[hybrid DFT (HSE06)] rock salt magnesium oxide, substitutional vanadium on the Mg site, charge 0, spin 3/2, about Oh symmetry, nucleus: V with 6 O at 2.14 Å, part of the defect and with the most spin (remark: transition-metal guests' couplings missed their lab check; the orbital term is left out, and may be large): isotropic ⁵¹V hyperfine coupling a = -131 MHz, axial ⁵¹V hyperfine coupling b (A∥ = a + 2b) = 0.00 MHz
[r2SCAN on HSE06 geometries] α-alumina, nearest-neighbor Zr_{Al}–C_{Al} pair, charge -1, spin 1/2, about C1 symmetry, nucleus: Al with 6 O at 1.81 to 2.04 Å, 3.13 Å from the atom with the most spin (remark: this charge is never the stable one): quadrupole coupling eQVzz/h of ²⁷Al = 3.63 MHz, net spin on the atom (in its Voronoi cell) = 0.007 electrons
[rev-vdW-DF2] surface reaction MoF₆_ads → MoF₅_ads + F_ads on Mo(110) with 23.2 × 10¹⁴ cm⁻² of preadsorbed B, surface cell area 1.12 nm² (remark: this method missed its lab check on clean surfaces' barriers; only an estimate, as no saddle converged): activation barrier from the adsorbed reactant = 0.18 eV
[rev-vdW-DF2] the reaction C2H5* → CH3* + CH2* on Mo/Si-terminated tetragonal MoSi2(110) (remark: this method missed its lab check): activation barrier from the adsorbed reactant = 1.43 eV
[hybrid DFT (HSE06)] V_Al defect in the interface region of a-Al₂O₃ on a-InGaZnO₄, within non-crystalline Al₂O₃, 1.8 Å from interface no. 1 (remark: one site in one model; the glass itself may hold the carrier; this method missed its lab check): transition level above valence band of amorphous InGaZnO4 (0/-1) = 0.77 eV
[optB86b-vdW on r2SCAN geometries] cubic ruthenium aluminide in Pm3̄m, Au diffusion by exchange with a vacancy, starting from Au_Al + V_Al, lowest-energy pair with Au moved to the Ru site (remark: not checked against measurements; a structure wasn't relaxed in its final electronic state; the lowest pair isn't fully relaxed; a lower, disordered structure isn't counted; an upper bound; activation energies built on it missed their lab check): migration barrier (in all three dimensions) = 3.33 eV, top of the highest hop in which the guest moves (above the lowest guest-vacancy pair) = 1.12 eV
[HSE06-D3(BJ)//r2SCAN+rVV10] α-cristobalite SiO2(101) with 4.9 single silanols per nm², reaction O-Al(iBu)2* + NH3 → O-Al(iBu)(NH2)* + isobutane (co-reactant's ligand exchange; following O-H* + Al(iBu)3 → O-Al(iBu)2* + isobutane; the grafted Al is bonded to one O and one OH of the surface), 1.63 nm² cell: calculated gap of the thin slab with its surface states (before the step) = 5.10 eV, highest occupied level of the slab (before the step, relative to vacuum) = -6.52 eV, lowest unoccupied level of the slab (before the step, relative to vacuum) = -1.42 eV, calculated gap of the thin slab with its surface states (at the transition state) = 5.68 eV, calculated gap of the thin slab with its surface states (after the step, with any gaseous product gone) = 6.03 eV, highest occupied level of the slab (after the step, with any gaseous product gone, relative to vacuum) = -7.22 eV
[r2SCAN+rVV10] clean Rh(111) surface, band of the O-H stretch of OH bonded to three Rh (one mode per cell) at the reacting site after the step H2O → OH* + H* (H2O dissociates at a bond to H), cell area 1.0 nm² (remark: such values missed their lab check in r2SCAN+rVV10; the product may have lower forms): harmonic wavenumber = 3749 cm-1, anharmonic wavenumber (Morse estimate) = 3548 cm-1, harmonic wavenumber with D in place of H = 2731 cm-1
[harmonic transition-state theory on rev-vdW-DF2] H abstraction from HCOOH* by Me-amd* yielding HCOO* and HMe-amd* on the (0001) surface of cobalt, HMe-amd: N,N'-dimethylacetamidine, Me-amd: N,N'-dimethylacetamidinate (remark: this method missed its lab check on barriers): log10 of the forward rate constant in s⁻¹ (200 °C, per site at unit coverages) = 10.1, log10 of the forward rate constant in s⁻¹ (300 °C, per site at unit coverages) = 10.5, log10 of the forward rate constant in s⁻¹ (400 °C, per site at unit coverages) = 10.8, log10 of the backward rate constant in s⁻¹ (300 °C, per site at unit coverages) = 8.5
[r2SCAN+rVV10//rev-vdW-DF2] AlCpCl2 adsorbed on Al/Cu-terminated θ-CuAl2(101) (remark: the same calculation in rev-vdW-DF2 missed its lab check): adsorption energy (negative if bound) = -1.80 eV, formation energy (against Al(s), CH4(g), HCl(g) and H2(g)) = 2.42 eV
[HISS] interstitial-type N defect near the boundary of a SiO₂ layer on Si₃N₄, in amorphous SiO₂, 5.6 Å from interface 1, coordinated by 1 O and 1 Si in charge state 0 and by 1 O and 2 Si in charge state -1 (remark: one site in one model; shallow levels aren't counted): stable charge with the Fermi level at the VBM of amorphous Si3N4 = 0.00 e, stable charge with the Fermi level at the CBM of amorphous Si3N4 = -1 e
[HSE06 on r2SCAN geometries] InGaZnO4, recoiling O atom, layered, Ga/Zn-ordered structure, axes b < a < c, bonded to 2 Ga and 2 Zn, 182-atom cell at 0 K, kicked along [-0.03 -1 -0.16], 44° from pointing at a bonded neighbour, on a line that passes 0.7 Å from the Ga atom 3.9 Å ahead, one trajectory after a recoil of 17.2 eV (remark: not checked against measurements): energy stored in the relaxed damage = 6.32 eV
[DFT (r2SCAN)] amorphous oxide of In and Zn in the atomic ratio 1:1, O atom (bonded to 1 In and 3 Zn; 1.68 Å from the defect) at interstitial H (charge +1; as a hydroxyl; nearest metals Zn at 2.3 Å, Zn at 2.3 Å, Zn at 2.6 Å, In at 2.6 Å and In at 2.8 Å) (remark: such values missed their lab check; a learned potential made the glass): quadrupole coupling C_Q of ¹⁷O = 1.76 MHz, field-gradient asymmetry η = 0.49
[ωB97M-V/SMD//B3LYP-D4] water attack on the SiN_x model cluster SiF₃-NHSiH₃ in the aqueous phase with rupture of the Si–N bond, 1 additional explicit water molecule(s), neat water, associative pathway (remark: this method missed its lab check; ωB97M-V's Si-N barriers are far below those from measured etch rates): Gibbs energy barrier at 25 °C (largest rise from the reactants or any minimum reached first) = 56.9 kJ/mol, log10 of the Eyring rate per bond in s⁻¹ (25 °C, in pure water) = 2.8
[DFT (r2SCAN)] amorphous In-Ga-Zn oxide (In:Ga:Zn = 3:2:1), O atom (bonded to 1 In and 2 Ga; 3.44 Å from the defect) at interstitial H (charge +1; as a hydroxyl; nearest metals In at 2.5 Å, Zn at 2.5 Å, Zn at 2.8 Å, In at 2.9 Å and In at 3.0 Å) (remark: not checked against measurements; a learned potential made the glass; without the cell's charged background, about 0.2 eV higher per unit of positive charge; with the core hole its sign may differ): initial-state O 1s binding-energy shift (relative to its element's mean in the defect-free film) = 0.08 eV, initial-state O 1s binding-energy shift (relative to the same atom without the defect) = 0.00 eV
[RPBE//r2SCAN+rVV10] clean GaAs(110) surface, reaction Sb2(g) → Sb2* (adsorption of a growth species), 1.35 nm² surface cell (remark: not checked against measurements): adsorption energy (negative if bound) = -0.88 eV